- HfSnO4 [#123]: GGA-PBEsol softest optical mode frequency at q = 0 (negative if unstable) -360.1 1/cm
- ordered Sn0.5Ge0.5O2 [#14], biaxially strained by +0.8% in the (001) plane: rigid-ion Morse (force field) softest optical mode frequency at q = 0 (negative if unstable) 82.55 1/cm